Simulation summary

BLYP run on Sr4PSe2 in No. 11, C incorporated on the P sublattice (C_P), on 1 of 4 sublattice sites finished: density of states N(E) averaged over approximately EF ± 0.4 eV = 0.363 states/eV per atom
DFT-PBEsol run on Al2Cu3Y in No. 63, La incorporated on the Y sublattice (La_Y), on 1 of 4 sublattice sites finished: density of states N(E) averaged over approximately EF ± 0.4 eV = 0.431 states/eV per atom
vdW-DF-cx run on Pd8Rh in No. 139 finished: density of states N(E) averaged over approximately EF ± 0.4 eV = 1.812 states/eV per atom
DFT-HSE06 run on Pt3Al in P4/mbm, Mn substituting for Al, 1 in 8 finished: density of states N(E) averaged over approximately EF ± 0.4 eV = 0.442 states/eV per atom, electron spin polarization in an energy window around EF = 0.96 %, net μ_spin per cell = 5.171 Bohr magnetons, largest on-site spin moment = 4.368 Bohr magnetons
DFT-PBEsol run on Al3Ni2Ta in No. 123 finished: density of states N(E) averaged over approximately EF ± 0.4 eV = 0.412 states/eV per atom
DFT-HSE06 run on calcium iridate in No. 182 finished: density of states N(E) averaged over approximately EF ± 0.4 eV = 0.346 states/eV per atom
DFT-r2SCAN run on AlZnLa in No. 62, neutral Al antisite on the Zn site (Al_Zn), cell size N_atoms = 24 finished: density of states N(E) averaged over approximately EF ± 0.4 eV = 0.539 states/eV per atom
BLYP run on Fe6GaAl in P4/mmm finished: density of states N(E) averaged over approximately EF ± 0.4 eV = 0.630 states/eV per atom, electron spin polarization in an energy window around EF = -35.16 %, largest on-site spin moment = 2.339 Bohr magnetons
rVV10 run on AgPt3Ca2Ge4 in No. 115, neutral Pt monovacancy (V_Pt) (5-fold site), cell size N_atoms = 30 finished: density of states N(E) averaged over approximately EF ± 0.4 eV = 0.464 states/eV per atom
rVV10 run on Ta2Nb2MoSe10 in R3m, neutral Se vacancy (site 2 of 10), 45-atom cell finished: density of states N(E) averaged over approximately EF ± 0.4 eV = 0.578 states/eV per atom
r²SCAN+D3(BJ) run on ordered CaZn2In0.5Ga1.5 in No. 115, Sn incorporated on the In sublattice (Sn_In), on 1 of 4 sublattice sites finished: density of states N(E) averaged over approximately EF ± 0.4 eV = 0.300 states/eV per atom
DFT-r2SCAN run on La4MgCaSe2S4 in No. 6 finished: density of states N(E) averaged over approximately EF ± 0.4 eV = 0.362 states/eV per atom, mixing energy relative to CaMgLa4S6 and CaMgLa4Se6 in the P2/m structure = 14.15 meV atom⁻¹
DFT-PBEsol run on Al2ZnPtY in No. 107 finished: density of states N(E) averaged over approximately EF ± 0.4 eV = 0.503 states/eV per atom
DFT-PBEsol run on TaCu3Zn2 in P4/mmm, neutral Zn vacancy, 24-atom cell finished: density of states N(E) averaged over approximately EF ± 0.4 eV = 0.474 states/eV per atom
DFT (LDA) run on ordered Ta0.5Nb0.5C in No. 160, P incorporated on the C sublattice (P_C) (site 3 of 8), dopant: P, 4.17% finished: density of states N(E) averaged over approximately EF ± 0.4 eV = 0.348 states/eV per atom
DFT-r2SCAN run on MoP in P3m1, Sn substituting for Mo, 1 in 18 finished: density of states N(E) averaged over approximately EF ± 0.4 eV = 0.418 states/eV per atom